MoOCl$_4$ adsorbed on a silicon-terminated Mo$_3$Si(110) slab precovered with 14.8 oxygen atoms per nm², 1.35 nm² of surface per periodic cell; rev-vdW-DF2 (remark: the surface itself rearranges; an adsorbed state may be short-lived; only a state on top of the layer, and a chemisorbed one may have been missed; it may split as it lands; the layer has a lower arrangement that the search missed); d$_{max}$(Mo-Cl) within the adsorbate: 2.32 angstrom; adsorbate Mo–O bond length: 1.67 angstrom